DFT results

rev-vdW-DF2 run on the reaction Zr(CH3CH(CH2)CH3)Cl3* → ZrCl3* + CH3CH(CH2)CH3* on Al-terminated D023-ZrAl3(110) finished: transition-state Zr–C bond length for the bond being broken = 4.04 Å, magnitude of the TS imaginary frequency with the slab atoms held fixed = 44 1/cm, Bader charge on the adsorbate in the transition state (net) = -1.44 e, ZPE correction to Ea,fwd = -0.05 eV